First-principles data

dimolybdenum carbide–β-Ga$_2$O$_3$ (100) interface / r²SCAN with HSE06 band edges (remark: this method failed its lab check) / Schottky barrier to the conduction band: 0.36 eV / Schottky barrier to the valence band: 3.82 eV
cubic germanium (110) with an orthorhombic antiperovskite Sr$_3$SiO (100) overlayer / r²SCAN+rVV10 with HSE06 band edges / VBM of the film relative to the substrate: 0.07 eV / CBM of the film relative to the substrate: 0.08 eV
europium–germanium (110) interface / DFT (r2SCAN) / interfacial energy γ: -2.02 J/m²
cubic gallium antimonide (100) with a zinc-blende aluminum antimonide (100) overlayer, coincidence cell 2 / hybrid DFT (HSE06) (remark: this method missed its lab check) / CBM of the film relative to the substrate: 0.46 eV [observed: the interface of GaSb with AlSb: conduction band offset 0.487 eV (AlSb's edge is the higher, 300 K)]
junction between lanthanum yttrium oxide and BiY0.5In0.5O3 grown on BiY0.5In0.5O3(001) / a dielectric-dependent hybrid + spin-orbit coupling (remark: this method failed a lab check: barrier for electrons) / CBM of the second layer relative to the first layer: -2.515 eV
Ta$_3$Ti–a-ZrO$_2$ interface / DFT (r2SCAN) (remark: a learned potential made the glass) / Φ$_m$,vac (separated metal slab): 3.746 eV / ideal work of separation with unrelaxed surfaces: 4.036 J/m²
CaSn3 on O-terminated diamond(111) / DFT (r2SCAN) / interfacial energy γ: -3.06 J/m²
LaSi on β-Ga2O3(100) / r²SCAN with HSE06 band edges (remark: this method failed its lab check) / Schottky barrier to the conduction band: -0.10 eV / Schottky barrier to the valence band: 4.29 eV